Simulation summary

F-for-O substitution in amorphous Ga-Zn oxide with 2 Ga to every 1 Zn
functional: HSE06
remark: a learned potential made the glass; not checked against measurements
σ of ε(+1/-1) over sites: 0.24 eV

interstitial H in amorphous In-Sn oxide (In:Sn = 1:1)
functional: HSE06 (relaxed in HSE06)
remark: a learned potential made the glass; not checked against measurements; the RPA puts such levels lower in energy; some of its traps are shallow in r2SCAN, and may ionise in a larger cell
σ of ε(+1/-1) over sites: 0.23 eV
site-to-site standard deviation of the +1/-1 thermodynamic transition level, allowing any energy-lowering hop in each charge state: 0.24 eV

O vacancy holding one H in amorphous In-Mg oxide (In:Mg = 5:1)
functional: HISS
remark: a learned potential made the glass; not checked against measurements; only 6 of 12 sites gave a value; leaves out sites that trap nothing; some of its traps are shallow in r2SCAN, and may ionise in a larger cell
σ of ε(+1/-1) over sites: 0.36 eV
site-to-site standard deviation of the +1/-1 thermodynamic transition level, allowing any energy-lowering hop in each charge state: 0.42 eV

V_O containing one H in amorphous Al_1Sn_2Zn_4O_x
functional: HSE06 (relaxed in HSE06)
remark: a learned potential made the glass; not checked against measurements; the RPA puts such levels lower in energy; some of its traps are shallow in r2SCAN, and may ionise in a larger cell; at some sites another trap is over 1 eV lower
σ of ε(+1/-1) over sites: 0.34 eV
site-to-site standard deviation of the +1/-1 thermodynamic transition level, allowing any energy-lowering hop in each charge state: 0.32 eV

oxygen vacancy in amorphous In–Si–O (In:Si = 14:1)
functional: HSE06
remark: a learned potential made the glass; not checked against measurements; the RPA puts such levels lower in energy; leaves out sites that trap nothing; some of its traps are shallow in r2SCAN, and may ionise in a larger cell
σ of ε(+2/0) over sites: 0.47 eV
site-to-site standard deviation of the +2/0 thermodynamic transition level, allowing any energy-lowering hop in each charge state: 0.33 eV
σ of the (+2/0) transition level over sites, same site for both charge states: 0.31 eV

interstitial O in amorphous Ga-Zn oxide (Ga:Zn = 1:2)
functional: DD-PBE0
remark: a learned potential made the glass; not checked against measurements, and a related check on crystals missed
σ of ε(0/-2) over sites: 0.19 eV
standard deviation of ε(0/-2) − E_VBM across sites: 0.20 eV

O vacancy holding one H in amorphous In-Y oxide (In:Y = 5:1)
functional: DD-PBE0
remark: a learned potential made the glass; not checked against measurements; some of its traps are shallow in r2SCAN, and may ionise in a larger cell
σ of ε(+1/-1) over sites: 0.25 eV
site-to-site standard deviation of the +1/-1 thermodynamic transition level, allowing any energy-lowering hop in each charge state: 0.24 eV